Computed values

formula & case & theory & remark & result \\
\hline
P21/c Hf$_{0.5}$Zr$_{0.5}$O$_2$ with 12.5% of the cations replaced by La, charge-balanced by O vacancies at 3.12% site concentration & epitaxial constraint: polar phase (001), biaxial strain 0%, orientation of lowest energy for this phase, 1 SQS, Hf$_{14}$Zr$_{14}$La$_4$O$_{62}$ & r2SCAN & not checked against measurements & tr(ε^S)/3 (static, relative) 20.1; static relative permittivity perpendicular to the film plane, strain held fixed, long axis along the normal and twofold axis lying in the plane 17.6; orientationally averaged ε$_∞$ 4.64; lowest principal low-frequency permittivity at constant strain, electronic plus ionic 17.3; median principal value of the static relative permittivity tensor, constant strain 21.1; largest principal static relative permittivity ε^S 21.8 \\
polar orthorhombic HfO$_2$ (space group Pca2_1) with 3.12% of the cations replaced by Y and 3.12% by Ta & zero external stress, random alloy modelled by one Hf$_{30}$YTaO$_{64}$ SQS & LDA & - & tr(ε^S)/3 (static, relative) 21.4; static dielectric tensor component ε$_{11}$ at fixed strain, with 1 along the long axis a 19.3; static relative permittivity ε$_r$ along the b axis at constant strain 23.7; κ along the polar axis c (static, fixed strain) 21.2 \\
perovskite BaTiO3 with 3 Hf for Ti in 8 formula units & one quasi-random cell, stress-free, space group Cm, pseudocubic axes a ≤ b ≤ c, single domain at 0 K and fixed strain & PBEsol & the same calculation in r2SCAN+rVV10 missed its lab check; the cell is polar, so this may be a frozen ferroelectric's response & orientationally averaged static dielectric constant 46.7; static dielectric constant ε$_0$ in the a direction 50.7; b-axis static dielectric constant 44.7; ε$_c$(0) 44.7 \\
anatase TiO$_2$ supercell of 8 formula units with 4 Ti replaced by Ga and 2 O vacancies & lowest-energy configuration found, relaxed to zero stress, space group P1, parent anatase axes with a ≤ b, single domain at 0 K and constant strain & LDA & the same calculation in r2SCAN+rVV10 missed its lab check; the anatase cell is probably only metastable; the anatase cell is partly reconstructed & orientationally averaged static dielectric constant 17.9; static dielectric constant ε$_0$ in the a direction 13.0; b-axis static dielectric constant 21.8; ε$_c$(0) 18.9 \\
polar orthorhombic (Pca21) HfO$_2$ with Sr on 3.12% of the cation sites and compensating vacancies on 1.56% of the O sites & (001) thin film under -2% biaxial strain, one quasirandom Hf$_{31}$SrO$_{63}$ supercell & PBEsol & not checked against measurements & tr(ε^S)/3 (static, relative) 20.8; low-frequency dielectric constant along the growth direction at constant strain 22.1; orientationally averaged ε$_∞$ 5.10; static dielectric tensor component ε$_{11}$ at fixed strain, with 1 along the long axis a 18.7; static relative permittivity ε$_r$ along the b axis at constant strain 21.8; κ along the polar axis c (static, fixed strain) 22.1 \\
rutile TiO2 with 1 Al for Ti and 1 Ta for Ti in 8 formula units & lowest arrangement found, (110) film clamped to the lattice of SnO2, space group Cm, the ideal rutile cell's axes a ≤ b, single domain at 0 K and fixed strain & r2SCAN+rVV10 with PBEsol's Born charges and ε∞ & this method missed its lab check; functionals give different space groups; for one orientation of the dopants; the cell is polar, so this may be a frozen ferroelectric's response; undoped rutile TiO2 comes out much too soft & orientationally averaged static dielectric constant 83.6; out-of-plane static κ 76.9; static dielectric constant ε$_0$ in the a direction 80.9; b-axis static dielectric constant 80.9; ε$_c$(0) 89.1 \\
polar orthorhombic (Pca21) ZrO2 with Gd on 6.25% of the cation sites, Ti on 3.12% of the cation sites and compensating vacancies on 1.56% of the O sites & stress-free, one quasi-random Zr29Gd2TiO63 cell & HSE06 & - & tr(ε^S)/3 (static, relative) 27.2; static dielectric tensor component ε$_{11}$ at fixed strain, with 1 along the long axis a 21.1; static relative permittivity ε$_r$ along the b axis at constant strain 27.9; κ along the polar axis c (static, fixed strain) 32.6 \\
t-ZrO$_2$ (P42/nmc) with 3.12% N on the anion sites and 1.56% compensating O vacancies (per O site) & constrained to polar-phase (001) (ε$_{biaxial}$ = +2%), own most stable orientation, Zr$_{32}$O$_{61}$N$_2$ per cell & PBEsol & the same calculation in r2SCAN+rVV10 missed its lab check; the tetragonal cell is distorted, and is tetragonal only on average & tr(ε^S)/3 (static, relative) 19.6; clamped static out-of-plane κ for a fourfold axis lying in the film plane 21.4; lowest principal low-frequency permittivity at constant strain, electronic plus ionic 15.8; median principal value of the static relative permittivity tensor, constant strain 21.0; largest principal static relative permittivity ε^S 21.9 \\
monoclinic ZrO$_2$ (P21/c) & lattice-matched to the polar phase's (001) plane under -3% biaxial strain, in its own preferred orientation by energy & r2SCAN+rVV10 & not checked against measurements & tr(ε^S)/3 (static, relative) 18.5; static relative permittivity perpendicular to the film plane, strain held fixed, long axis along the normal and twofold axis lying in the plane 15.9; orientationally averaged ε$_∞$ 4.93; lowest principal low-frequency permittivity at constant strain, electronic plus ionic 15.7; median principal value of the static relative permittivity tensor, constant strain 19.4; largest principal static relative permittivity ε^S 20.5 \\
Pca21-phase Hf$_{0.5}$Zr$_{0.5}$O$_2$ doped with 12.5% Y and 6.25% Ge (cation-site basis) and containing 3.12% compensating O vacancies (O-site basis) & zero external stress, random alloy modelled by one Hf$_{13}$Zr$_{13}$Y$_4$Ge$_2$O$_{62}$ SQS & r2SCAN+rVV10 & - & tr(ε^S)/3 (static, relative) 24.5; static dielectric tensor component ε$_{11}$ at fixed strain, with 1 along the long axis a 20.0; static relative permittivity ε$_r$ along the b axis at constant strain 24.2; κ along the polar axis c (static, fixed strain) 29.3 \\
r-TiO$_2$ (rutile phase) & (101) film at -0.5% biaxial strain, space group P21/c, the ideal rutile cell's axes, single domain at 0 K and fixed strain & PBEsol & the same calculation in r2SCAN+rVV10 missed its lab check; functionals disagree over twofold along one direction; its symmetry isn't settled; undoped rutile TiO2 comes out much too soft & orientationally averaged static dielectric constant 550; out-of-plane static κ 890; static dielectric constant ε$_0$ in the a direction 370; b-axis static dielectric constant 335; ε$_c$(0) 930 \\
hafnium-alloyed rutile TiO$_2$ containing 6 Hf in place of Ti per 8 formula units & single quasi-random configuration, monoclinic Cm, ideal rutile axes a ≤ b, monodomain at 0 K, cell clamped at its zero-stress dimensions & LDA & the same calculation in r2SCAN+rVV10 missed its lab check; the cell is polar, so this may be a frozen ferroelectric's response; undoped rutile TiO2 comes out much too soft & orientationally averaged static dielectric constant 39.5; static dielectric constant ε$_0$ in the a direction 40.4; b-axis static dielectric constant 40.4; ε$_c$(0) 37.6 \\
P21/c ZrO$_2$ with 3.12% of the cations replaced by Sr, charge-balanced by O vacancies at 1.56% site concentration & epitaxial constraint: polar phase (111), biaxial strain +1%, orientation of lowest energy for this phase, 1 SQS, Zr$_{31}$SrO$_{63}$ & PBEsol & not checked against measurements & tr(ε^S)/3 (static, relative) 22.1; static permittivity normal to the film at fixed strain, with its long axis at about 55° to the film's normal, its twofold axis at about 55° to the film's normal and the normal within its obtuse angle 23.7; orientationally averaged ε$_∞$ 5.44; lowest principal low-frequency permittivity at constant strain, electronic plus ionic 19.5; median principal value of the static relative permittivity tensor, constant strain 22.7; largest principal static relative permittivity ε^S 24.2 \\
m-phase HfO$_2$ (P21/c), V dopant at 12.5% of cation sites, compensating cation vacancies at 3.12% of cation sites & zero external stress, random alloy modelled by one Hf$_{27}$V$_4$O$_{64}$ SQS & HSE06 & - & tr(ε^S)/3 (static, relative) 19.5; lowest principal low-frequency permittivity at constant strain, electronic plus ionic 16.1; median principal value of the static relative permittivity tensor, constant strain 20.1; largest principal static relative permittivity ε^S 22.4 \\
monoclinic (P21/c) Hf0.5Zr0.5O2 with Mg on 3.12% of the cation sites and compensating vacancies on 1.56% of the O sites & clamped to the polar phase's (111) plane at 0% biaxial strain, in its own lowest orientation, one quasi-random Zr16Hf15MgO63 cell & LDA & not checked against measurements; the monoclinic phase is strongly distorted & tr(ε^S)/3 (static, relative) 26.2; low-frequency clamped dielectric constant normal to the film, long axis at about 55° and twofold axis at about 55° to the normal, normal within its acute angle 23.0; orientationally averaged ε$_∞$ 5.07; lowest principal low-frequency permittivity at constant strain, electronic plus ionic 17.0; median principal value of the static relative permittivity tensor, constant strain 23.0; largest principal static relative permittivity ε^S 38.7 \\
polar orthorhombic (Pca21) ZrO$_2$ with Ba on 6.25% of the cation sites and compensating vacancies on 3.12% of the O sites & zero external stress, random alloy modelled by one Zr$_{30}$Ba$_2$O$_{62}$ SQS & HSE06 & - & tr(ε^S)/3 (static, relative) 27.2; static dielectric tensor component ε$_{11}$ at fixed strain, with 1 along the long axis a 24.3; static relative permittivity ε$_r$ along the b axis at constant strain 26.4; κ along the polar axis c (static, fixed strain) 30.8 \\
tetragonal HfO$_2$ in P42/nmc with non-compensating O vacancies at 3.12% of the O sites & constrained to polar-phase (001) (ε$_{biaxial}$ = -2%), own most stable orientation, Hf$_{32}$O$_{62}$ per cell & r2SCAN & the same calculation in r2SCAN+rVV10 missed its lab check; the tetragonal cell is distorted, and is tetragonal only on average; functionals disagree widely & tr(ε^S)/3 (static, relative) 32.1; static ε$_r$ normal to the film (constant strain, C$_4$ axis along the film normal) 18.3; lowest principal low-frequency permittivity at constant strain, electronic plus ionic 18.2; median principal value of the static relative permittivity tensor, constant strain 35.2; largest principal static relative permittivity ε^S 42.7 \\
P21/c HfO$_2$ with 3.12% of the cations replaced by Be, charge-balanced by O vacancies at 1.56% site concentration & epitaxial constraint: polar phase (111), biaxial strain 0%, orientation of lowest energy for this phase, 1 SQS, Hf$_{31}$BeO$_{63}$ & PBEsol & not checked against measurements; the monoclinic phase is strongly distorted & tr(ε^S)/3 (static, relative) 24.0; low-frequency clamped dielectric constant normal to the film, long axis at about 55° and twofold axis at about 55° to the normal, normal within its acute angle 20.5; orientationally averaged ε$_∞$ 4.85; lowest principal low-frequency permittivity at constant strain, electronic plus ionic 15.8; median principal value of the static relative permittivity tensor, constant strain 22.7; largest principal static relative permittivity ε^S 33.4 \\
tetragonal (P42/nmc) HfO2 & clamped to the polar phase's (101) plane at 0% biaxial strain, in its own lowest orientation & r2SCAN+rVV10 & this method missed its lab check; functionals disagree widely & tr(ε^S)/3 (static, relative) 73.3; out-of-plane static permittivity at fixed strain, fourfold axis about 45° from the film normal 61.1; lowest principal low-frequency permittivity at constant strain, electronic plus ionic 16.7; median principal value of the static relative permittivity tensor, constant strain 97.3; largest principal static relative permittivity ε^S 105.8 \\
lanthanum–silicon co-doped tetragonal ZrO$_2$ (P42/nmc), on 6.25% and 3.12% of cation sites respectively, with 1.56% of O sites vacant as compensation & zero external stress, random alloy modelled by one Zr$_{29}$La$_2$SiO$_{63}$ SQS & r2SCAN+rVV10 & this method missed its lab check & tr(ε^S)/3 (static, relative) 35.7; lowest principal low-frequency permittivity at constant strain, electronic plus ionic 21.8; median principal value of the static relative permittivity tensor, constant strain 41.8; largest principal static relative permittivity ε^S 43.4 \\
P21/c Hf$_{0.5}$Zr$_{0.5}$O$_2$ with 9.38% of the cations replaced by Sr, charge-balanced by O vacancies at 4.69% site concentration & zero external stress, random alloy modelled by one Zr$_{15}$Hf$_{14}$Sr$_3$O$_{61}$ SQS & PBEsol & - & tr(ε^S)/3 (static, relative) 20.0; lowest principal low-frequency permittivity at constant strain, electronic plus ionic 17.2; median principal value of the static relative permittivity tensor, constant strain 20.4; largest principal static relative permittivity ε^S 22.3 \\
tetragonal (P42/nmc) Hf0.5Zr0.5O2 with Lu on 3.12% of the cation sites and Ta on 3.12% of the cation sites & stress-free, one quasi-random Hf15Zr15LuTaO64 cell & PBEsol & the same calculation in r2SCAN+rVV10 missed its lab check; functionals disagree widely & tr(ε^S)/3 (static, relative) 83.4; lowest principal low-frequency permittivity at constant strain, electronic plus ionic 19.3; median principal value of the static relative permittivity tensor, constant strain 111.5; largest principal static relative permittivity ε^S 119.4 \\
polar orthorhombic ZrO$_2$ with both Sn substitution (6.25% of cation sites) and uncompensated O-site vacancies (1.56% of O sites) & zero external stress, random alloy modelled by one Zr$_{30}$Sn$_2$O$_{63}$ SQS & HSE06 & not checked against measurements & tr(ε^S)/3 (static, relative) 25.5; orientationally averaged ε$_∞$ 4.75; static dielectric tensor component ε$_{11}$ at fixed strain, with 1 along the long axis a 21.2; static relative permittivity ε$_r$ along the b axis at constant strain 26.9; κ along the polar axis c (static, fixed strain) 28.3 \\
Ga-doped tetragonal (P42/nmc) ZrO$_2$ with Ga on 6.25% of cation sites and compensating vacancies on 1.56% of O sites & epitaxial constraint: polar phase (111), biaxial strain 0%, orientation of lowest energy for this phase, 1 SQS, Zr$_{30}$Ga$_2$O$_{63}$ & PBEsol & the same calculation in r2SCAN+rVV10 missed its lab check & tr(ε^S)/3 (static, relative) 45.6; out-of-plane static permittivity at fixed strain, fourfold axis about 55° from the film normal 43.5; lowest principal low-frequency permittivity at constant strain, electronic plus ionic 20.5; median principal value of the static relative permittivity tensor, constant strain 56.4; largest principal static relative permittivity ε^S 60.0 \\
monoclinic (P21/c) ZrO2 with Ce on 9.38% of the cation sites & stress-free, one quasi-random Zr29Ce3O64 cell & r2SCAN & - & tr(ε^S)/3 (static, relative) 21.4; lowest principal low-frequency permittivity at constant strain, electronic plus ionic 18.2; median principal value of the static relative permittivity tensor, constant strain 22.0; largest principal static relative permittivity ε^S 23.9 \\
tetragonal P42/nmc HfO$_2$ with C substituting 6.25% of the cations & zero external stress, random alloy modelled by one Hf$_{30}$C$_2$O$_{64}$ SQS & r2SCAN+rVV10 & this method missed its lab check; the tetragonal cell is distorted, and is tetragonal only on average; the cell is held, and may deform if free & tr(ε^S)/3 (static, relative) 29.9; lowest principal low-frequency permittivity at constant strain, electronic plus ionic 21.6; median principal value of the static relative permittivity tensor, constant strain 32.6; largest principal static relative permittivity ε^S 35.5 \\
ZrO$_2$:La,Mo (6.25 and 3.12 cat%, respectively) in the monoclinic P21/c phase & zero external stress, random alloy modelled by one Zr$_{29}$La$_2$MoO$_{64}$ SQS & r2SCAN+rVV10 & - & tr(ε^S)/3 (static, relative) 21.5; lowest principal low-frequency permittivity at constant strain, electronic plus ionic 17.1; median principal value of the static relative permittivity tensor, constant strain 22.7; largest principal static relative permittivity ε^S 24.6 \\
tetragonal P42/nmc HfO$_2$ with Ce substituting 18.8% of the cations & zero external stress, random alloy modelled by one Hf$_{26}$Ce$_6$O$_{64}$ SQS & HSE06 & the same calculation in r2SCAN+rVV10 missed its lab check; the tetragonal cell is distorted, and is tetragonal only on average & tr(ε^S)/3 (static, relative) 28.9; lowest principal low-frequency permittivity at constant strain, electronic plus ionic 24.6; median principal value of the static relative permittivity tensor, constant strain 29.7; largest principal static relative permittivity ε^S 32.4 \\
La/Ta co-doped tetragonal ZrO$_2$ (P42/nmc) with 3.12% La and 3.12% Ta on the cation sites & zero external stress, random alloy modelled by one Zr$_{30}$LaTaO$_{64}$ SQS & PBEsol & the same calculation in r2SCAN+rVV10 missed its lab check & tr(ε^S)/3 (static, relative) 61.9; lowest principal low-frequency permittivity at constant strain, electronic plus ionic 21.3; median principal value of the static relative permittivity tensor, constant strain 79.8; largest principal static relative permittivity ε^S 84.6 \\
polar orthorhombic Hf$_{0.5}$Zr$_{0.5}$O$_2$ (S.G. 29, Pca21), 3.12% O site vacancies, uncompensated & zero external stress, random alloy modelled by one Hf$_{16}$Zr$_{16}$O$_{62}$ SQS & r2SCAN+rVV10 & not checked against measurements & tr(ε^S)/3 (static, relative) 22.9; orientationally averaged ε$_∞$ 5.29; static dielectric tensor component ε$_{11}$ at fixed strain, with 1 along the long axis a 20.4; static relative permittivity ε$_r$ along the b axis at constant strain 24.6; κ along the polar axis c (static, fixed strain) 23.6 \\
polar orthorhombic (Pca21) HfO2 with Al on 6.25% of the cation sites and compensating vacancies on 1.56% of the O sites & (001) film at +1% biaxial strain, one quasi-random Hf30Al2O63 cell & r2SCAN & not checked against measurements & tr(ε^S)/3 (static, relative) 24.1; low-frequency dielectric constant along the growth direction at constant strain 26.0; orientationally averaged ε$_∞$ 4.59; static dielectric tensor component ε$_{11}$ at fixed strain, with 1 along the long axis a 19.6; static relative permittivity ε$_r$ along the b axis at constant strain 26.6; κ along the polar axis c (static, fixed strain) 26.0 \\
rutile-type TiO$_2$ with 2 substitutional Ga on the Ti sublattice and 1 vacancy on the O sublattice per 8-formula-unit cell & (110) layer lattice-matched by strain to SnO$_2$, lowest in energy of the arrangements tried, space group P1, parent rutile cell axes with a ≤ b, single domain under constant strain at 0 K & r2SCAN+rVV10 with PBEsol's Born charges and ε∞ & this method missed its lab check; for one orientation of the dopants; the cell is polar, so this may be a frozen ferroelectric's response; undoped rutile TiO2 comes out much too soft & orientationally averaged static dielectric constant 37.8; out-of-plane static κ 33.7; static dielectric constant ε$_0$ in the a direction 33.9; b-axis static dielectric constant 37.5; ε$_c$(0) 41.8 \\